DFT results

Calculations on CuIn3Se5 (P1) with an optimally tuned hybrid (PBE-based, with a spin-orbit correction) yield a calculated excess of the least direct gap over the band gap, by the optimally tuned hybrid of 0.00 eV. With an optimally tuned hybrid (PBE-based, with a spin-orbit correction), we obtain for sodium tetrachlorobismuthate (No. 13) a calculated excess of the least direct gap over the band gap, by the optimally tuned hybrid of 0.28 eV. Calculations on dolomite-type barium titanium borate with an optimally tuned hybrid (PBE-based, with a spin-orbit correction) yield a calculated excess of the least direct gap over the band gap, by the optimally tuned hybrid of 0.00 eV. With an optimally tuned hybrid (PBE-based), we obtain for calcium monoaluminate (No. 186) a calculated excess of the least direct gap over the band gap, by the optimally tuned hybrid of 0.00 eV, a tuned share of exact exchange at short range of 37.3 % and a spread of the Wannier function that it's tuned on of 4.18 Å². Calculations on HgCdZn2S4 (No. 121) with an optimally tuned hybrid (PBE-based, with a spin-orbit correction) yield a calculated excess of the least direct gap over the band gap, by the optimally tuned hybrid of 0.00 eV. Calculations on beryllium silicon nitride (No. 115) with an optimally tuned hybrid (PBE-based) yield a calculated excess of the least direct gap over the band gap, by the optimally tuned hybrid of 0.21 eV, a tuned share of exact exchange at short range of 29.1 % and a spread of the Wannier function that it's tuned on of 1.22 Å². Calculations on InGaP2 (No. 156) with an optimally tuned hybrid (PBE-based, with a spin-orbit correction) yield a calculated excess of the least direct gap over the band gap, by the optimally tuned hybrid of 0.00 eV. Calculations on wolframite-type scandium orthotantalate with an optimally tuned hybrid (PBE-based, with a spin-orbit correction) yield a calculated excess of the least direct gap over the band gap, by the optimally tuned hybrid of 0.00 eV. With an optimally tuned hybrid (PBE-based, with a spin-orbit correction), we obtain for Be5Te4S (C2) a calculated excess of the least direct gap over the band gap, by the optimally tuned hybrid of 0.03 eV. Calculations on WSe2 (P63mc) with an optimally tuned hybrid (PBE-based, with a spin-orbit correction) yield a calculated excess of the least direct gap over the band gap, by the optimally tuned hybrid of 0.28 eV. With an optimally tuned hybrid (PBE-based, with a spin-orbit correction), we obtain for vysotskite (palladium monosulfide) a calculated excess of the least direct gap over the band gap, by the optimally tuned hybrid of 0.13 eV. With an optimally tuned hybrid (PBE-based, with a spin-orbit correction), we obtain for NaCuAl2Te4 (No. 82) a calculated excess of the least direct gap over the band gap, by the optimally tuned hybrid of 0.00 eV.